Computed values

[r²SCAN] Ni2Ge3O8 (C2/m), (110) surface, 4.9 Å film: surface energy per unit area = 1.39 J/m2
[HSE] BaInGa2Ge (C2), (100) surface, 9.7 Å film (remark: doubtful: it includes the strain energy of another functional's geometry): surface energy per unit area = 0.47 J/m2
[r2SCAN+rVV10] Na₂CN₂ (010) (C2/m), d_slab = 19.8 Å (remark: doubtful: it includes the strain energy of another functional's geometry): surface energy per unit area = 0.44 J/m2
[HSE] tetragonal GeP (110) (I4mm), d_slab = 12.5 Å (remark: doubtful: it includes the strain energy of another functional's geometry): surface energy per unit area = 0.60 J/m2